Simulation summary

tetragonal Ba$_2$LaNbO$_6$ in I4/m, #87 / revM11 / calculated smallest valence-to-conduction band gap at the same k-point 10.33 eV
half-Heusler titanium cobalt antimonide, -2% [110] uniaxial strain / r²SCAN-L / calculated smallest valence-to-conduction band gap at the same k-point 1.709 eV